Calculated properties

Formula; Space group; Case; Functional; Outer atoms move out from slab middle (Br) [Å]
orthorhombic KCaBr3; Pnma; (001) facet, terminated by 2 Br, with Br beneath; r2SCAN+rVV10; -0.03